Simulation summary

| Formula | Symmetry | Case | Theory | Remark | Highest Γ-point phonon frequency [cm^-1] |
|---|---|---|---|---|---|
| CuInBi | P6<sub>3</sub>mc, No. 186 | - | PBEsol | without LO-TO splitting | 155 |
| NbWSSe<sub>3</sub> | P3m1, No. 156 | +1.6% biaxial strain in the (0001) plane | GFN1-xTB (tight binding) | doubtful: it relaxed to a cell whose proportions differ from the given one's by over 8%; without LO-TO splitting | 314 |
| Ca<sub>6</sub>PtAg | Amm2, No. 38 | - | rev-vdW-DF2 | without LO-TO splitting | 194 |
| B2 NiAl | Pm-3m | -1% uniaxial strain along [110] | r²SCAN | without LO-TO splitting | 318 |